DFT results

crystal  space group  case  functional  surface energy γ [J/m2]
Mg3PdGa3  No. 12  (100) slab, terminated by half a plane of Mg, with Pd beneath  DFT-r2SCAN  1.07
K3La(AsO4)2  No. 4  (100) slab, K-terminated, with O beneath  DFT-r2SCAN  0.38
Ni4PdAlP  No. 123  (101) slab, terminated by half a plane of Pd, with Ni beneath  DFT-r2SCAN  2.08
CsAl(NH2)4  No. 85  (101) slab, terminated by H (out of 3 H), with 2 H (out of NH2), N, N (out of NH2), 2 H (out of 3 H) and H beneath  r2SCAN+rVV10  0.21
LaGaTeO6  No. 163  (10-12) slab, terminated by 2 O, with 2 O and GaTe beneath  DFT-r2SCAN  1.08
Y3AlO6  No. 36  (010) slab, terminated by 2 O, with O beneath  DFT-r2SCAN  1.96
NdIrSi  No. 198  (100) slab, Si-terminated, with Nd beneath  DFT-r2SCAN  1.61
K2NaTlO3  No. 14  (010) slab, K-terminated, with K and NaTlO beneath  DFT-r2SCAN  0.73